trigonal Cd₂HgS₃ (space group P3m1), +2% equibiaxial strain in (0001) by PBE → lattice strain Δd/d_0 of the (0001) planes -1.629 %
trigonal MgZnSe₂ (space group P3m1), -0.8% equibiaxial strain in (0001) by PBEsol → lattice strain Δd/d_0 of the (0001) planes 0.606 %
t-Se, +0.8% equibiaxial strain in (0001) by PBE+D3(BJ) → lattice strain Δd/d_0 of the (0001) planes -0.411 %
trigonal Pt₃SSe₅ (space group P3m1), -1% equibiaxial strain in (0001) by PBE+D3(BJ) → lattice strain Δd/d_0 of the (0001) planes 1.518 %
trigonal SnBi₄Te₇ (space group P-3m1), -1.5% equibiaxial strain in (0001) by rev-vdW-DF2 → lattice strain Δd/d_0 of the (0001) planes 1.696 %
hexagonal LuGaO₃ (space group P6₃/mmc), +1% equibiaxial strain in (0001) by PBEsol → lattice strain Δd/d_0 of the (0001) planes -1.167 %
W2Rh2C (space group R-3m), -0.75% biaxial strain in the (0001) plane by PBEsol → lattice strain Δd/d_0 of the (0001) planes 0.604 %
trigonal Mo₂S₂SeTe (space group P3m1), +1.2% equibiaxial strain in (0001) by PBE+D3(BJ) → lattice strain Δd/d_0 of the (0001) planes -0.459 %